r2SCAN+SOC predicts that Nb2PdSi2 [Immm] has a density of states within about 0.2 eV of the Fermi level of 0.304 states/eV per atom.
GGA-PBEsol gives Mg2BiAsO6 [Cmcm] a volume of 13.1 Å³ per atom.
DD-PBE0+SOC gives Sc4In3N7 [R-3m] a theoretical smallest direct gap of 1.712 eV.
PET-OMAD-S (machine-learned potential) predicts that InGa<sub>3</sub>PBi<sub>3</sub> [P3m1] has a lowest optical phonon at the zone centre (negative if imaginary) of 19.93 cm⁻¹.